- ordered CaMg<sub>0.5</sub>Zn<sub>0.5</sub>AsCl [R3m]: HSE06 cell volume per atom 25.4 Å^3/atom